First-principles data

trigonal Cs₂I₆LiRh in P3̄m1, no. 164 by r²SCAN+rVV10 => calculated min. direct gap (incl. SOC) 1.34 eV
monoclinic Cl₇Ga₃Hf in Cm, no. 8 by r²SCAN+rVV10 => calculated min. direct gap (incl. SOC) 2.95 eV
tetragonal Br₄Rb₂Yb in I4/mmm, no. 139 by r²SCAN+rVV10 => calculated min. direct gap (incl. SOC) 0.07 eV
orthorhombic NSbSr₄Te in Cmcm, no. 63 by r²SCAN+rVV10 => calculated min. direct gap (incl. SOC) 0.84 eV
monoclinic AuKP₂ in C2/c, no. 15 by DFT (r2SCAN) => calculated min. direct gap (incl. SOC) 1.14 eV
rhombohedral Ce₃S₈Tl₄ in R3̄m, no. 166 by r²SCAN+rVV10 => calculated min. direct gap (incl. SOC) 0.20 eV
CsTa(AsO4)2 in C2/m by DFT (r2SCAN) => calculated min. direct gap (incl. SOC) 3.71 eV
monoclinic AlRbTe₄Th in P2₁/m, no. 11 by r²SCAN+rVV10 => calculated min. direct gap (incl. SOC) 1.50 eV
RaMg2H6 in P4/mmm by DFT (r2SCAN) => calculated min. direct gap (incl. SOC) 3.67 eV
monoclinic Br₂I₄Rb₂Th in C2/m, no. 12 by r²SCAN+rVV10 => calculated min. direct gap (incl. SOC) 3.43 eV
monoclinic FITeTl₄ in P2₁/m, no. 11 by r²SCAN+rVV10 => calculated min. direct gap (incl. SOC) 1.35 eV
trigonal NaTe₃ in P3̄c1, no. 165 by r²SCAN+rVV10 => calculated min. direct gap (incl. SOC) 0.67 eV
rhombohedral O₁₂Sb₃TlZn₄ in R3, no. 146 by DFT (r2SCAN) => calculated min. direct gap (incl. SOC) 3.08 eV
tetragonal Bi₄CsF₁₃ in I4̄, no. 82 by DFT (r2SCAN) => calculated min. direct gap (incl. SOC) 5.03 eV
orthorhombic AuGaLa₂Te₅ in Cmc2₁, no. 36 by r²SCAN+rVV10 => calculated min. direct gap (incl. SOC) 0.07 eV
rhombohedral B₂CaS₆Sn in R3̄, no. 148 by DFT (r2SCAN) => calculated min. direct gap (incl. SOC) 1.51 eV
RbLaTeSe in R3m by r²SCAN+rVV10 => calculated min. direct gap (incl. SOC) 2.36 eV
monoclinic Br₆NaTlZn₂ in C2/c, no. 15 by r²SCAN+rVV10 => calculated min. direct gap (incl. SOC) 3.60 eV
hexagonal Ba₅NO₁₈Re₃ in P6₃cm, no. 185 by DFT (r2SCAN) => calculated min. direct gap (incl. SOC) 2.79 eV
monoclinic Ba₂BiO₁₁PV₂ in P2₁/c, no. 14 by DFT (r2SCAN) => calculated min. direct gap (incl. SOC) 3.32 eV
triclinic AuGe₁₂P₃Si₁₆ in P1, no. 1 by DFT (r2SCAN) => calculated min. direct gap (incl. SOC) 0.26 eV
Ba4SnI4 in C2/m by r²SCAN+rVV10 => calculated min. direct gap (incl. SOC) 0.37 eV
Sr2ZnBiP in P21/m by r²SCAN+rVV10 => calculated min. direct gap (incl. SOC) 0.58 eV
monoclinic Au₂Ba₂H₆Hg in C2/m, no. 12 by DFT (r2SCAN) => calculated min. direct gap (incl. SOC) 1.09 eV